Computed values

Cu3Zr(0001) [No. 194], t_film = 6.3 Å
functional: HSE06
density of states N(E) averaged over approximately E_F ± 0.2 eV: 0.729 states/eV per atom

BaPtZn3 [No. 107], point defect Ag_{Zn} (5-fold site), 1 out of 15
functional: r2SCAN
unit cell dimension a: 4.474 Å
lattice parameter c: 10.75 Å
mean dopant-site bond length (CN = 5): 2.758 Å
relative change in volume per atom: 0.902 %

GdMn2Si2(100) [No. 139], t_film = 3.9 Å
functional: PBEsol
density of states N(E) averaged over approximately E_F ± 0.2 eV: 0.929 states/eV per atom
spin polarization P close to the Fermi level: -26.29 %
highest spin moment of any atom: 6.903 μ_B

TiNb3Co4Cu2 [Amm2]
functional: r2SCAN
V/N: 14 A^3/atom